Calculations on an H atom (neighbours Zn at 1.74 Å (which has 3 O), In at 1.83 Å (4 O); nearest O at 2.73 and 2.77 Å) at an O vacancy holding one H (charge +1; as H on metal; the missing O was bonded to 3 In and 1 Zn; nearest metals Zn at 1.9 Å, In at 2.0 Å, In at 2.4 Å, In at 2.4 Å and Ga at 3.5 Å) in amorphous InGaZnO₄ with HSE06 on r²SCAN geometries (remark: such values missed their lab check, which had only other elements; a learned potential made the glass) yield a quadrupole coupling C_Q of ²H of 0.052 MHz and a field-gradient asymmetry η of 0.60.